DFT results

When La5Al12 in Pmmm is calculated with r²SCAN, the K0 is 66 GPa.
When gallium hafnium tantalum nitride (GaHfTaN₄) in #76 is calculated with r²SCAN, the volume is 12 Å³ per atom.
When Ag₂CF₆O₂Ru in #2 is calculated with r²SCAN (remark: the magnetic order is undecided), the net magnetization is 0.2 μB/atom.
We ran r2SCAN+rVV10 on ScAl₄Bi₄ intermetallic in #6 and found that its formation energy per atom is -0.1 eV atom⁻¹.
We ran r²SCAN on the (301) surface of vanadium manganese carbide (VMn₂C) in #62 and found that its workfunction is 4.1 eV.
We ran HSE on magnesium germanium arsenide in #156 and found that its calculated band gap is 0.0 eV.
We ran r²SCAN on MgZn2BeTe4 in I-4 and found that its net magnetization is 0.0 μB/atom.
We ran r2SCAN+U on silver cobalt oxide (AgCo₂O₄) in #57 and found that its density ρ is 5.74 g/cm^3 and its decomposition energy (negative if stable) is 77 meV atom⁻¹.
When the (100) surface of Li₂Mn₂O₁₂S₃ in #60 is calculated with r2SCAN+U, the ionization potential (IP) is 6.5 eV.
When strontium nickel oxide (SrNi₂O₄) in #11 is calculated with r2SCAN+U, the formation energy per atom is -1.6 eV atom⁻¹.
When Ti2AuZnSb3 in C2 is calculated with r2SCAN+rVV10, the formation energy per atom is -0.4 eV atom⁻¹.
We ran r²SCAN on indium tungsten nitride (InWN₃) in #67 and found that its net magnetization is 0.0 μB/atom.
We ran r2SCAN+rVV10 on AuBiF₂O in #11 (no spin) and found that its volume is 16 Å³ per atom.
When CrGeHO₄ in #9 is calculated with r²SCAN, the net magnetization is 0.0 μB/atom.
We ran r²SCAN on sodium magnesium hafnium nitride (NaMgHf₃N₅) in #8 and found that its K0 is 192 GPa.
We ran r²SCAN on chromium iridium oxide (Cr₂IrO₆) in #136 and found that its net magnetization is 0.3 μB/atom.
We ran r²SCAN on strontium rhodium oxide (SrRh₂O₄) in #141 (no spin) and found that its formation energy per atom is -1.5 eV atom⁻¹.
When BeMoN₄WZn in #160 is calculated with HSE, the calculated direct band gap is 1.55 eV.
When AlH₆O₁₂P₃ in #161 is calculated with HSE, the calculated direct band gap is 7.62 eV.
When cobalt aluminum silicide (CoAlSi) in #216 is calculated with r²SCAN, the net magnetization is 0.0 μB/atom.
We ran r²SCAN on the (001) surface of strontium triarsenide in #12 and found that its workfunction is 2.7 eV.
When V2SnC MAX phase in P63/mmc (double counting: fixed, bands: r2scan, kelvin: 600) is calculated with r2SCAN+DMFT at 600 K with a fixed double counting, the smaller of the magnetic-ion shares of the valence and conduction band edge states in DMFT, taken as 0 when no gap exists or a wide band sets it is 0.00 %.
When CuGe₂Sb₂ in #141 is calculated with r2SCAN+rVV10, the density ρ is 5.89 g/cm^3, the decomposition energy (negative if stable) is 85 meV atom⁻¹, the cohesive energy is 3.48 eV atom⁻¹ and the D(EF) is 0.23 per eV per atom.
We ran r²SCAN on strontium silver tin oxide (SrAg₂SnO₄) in #13 and found that its calculated band gap is 1.3 eV.